First-principles data

crystal & space group & functional & remark & result \\
\hline
BaSr2Bi2 & P-3m1 & r2SCAN with spin–orbit coupling & The undoped crystal's own electrons and holes change the coefficient by 10 μV/K or more up to 10¹⁸ per cm³ at 900 K, and the second set's often at heavier doping and lower temperature too. Those values hang on the gap, and on giving electrons and holes the same relaxation time. r2SCAN usually makes a gap too narrow. HSE06 gives these bands a gap of 1.01 eV & thermoelectric power of the undoped crystal at 600 K -262 μV/K; thermoelectric power of the undoped crystal at 900 K -302 μV/K \\
YScO3 & Ibca & r2SCAN & - & average linear coefficient of thermal expansion (CTE) at 100 K 2.5 ×10⁻⁶ K⁻¹; average linear coefficient of thermal expansion (CTE) at 200 K 6.0 ×10⁻⁶ K⁻¹; average linear coefficient of thermal expansion (CTE) at 300 K 7.6 ×10⁻⁶ K⁻¹; average linear coefficient of thermal expansion (CTE) at 400 K 8.4 ×10⁻⁶ K⁻¹; average linear coefficient of thermal expansion (CTE) at 500 K 8.8 ×10⁻⁶ K⁻¹; average linear coefficient of thermal expansion (CTE) at 700 K 9.2 ×10⁻⁶ K⁻¹ \\